SevenNet-l3i5 (machine-learned potential) run on Al2NP (space group R3m), neutral N monovacancy, 28-atom supercell, referenced to the pure elements finished: defect formation enthalpy ΔH_f = 3.13 eV